DFT results

compound  space group  theory  bulk modulus K [GPa]
IrCuAl2  P-6m2  DFT (PBEsol)  161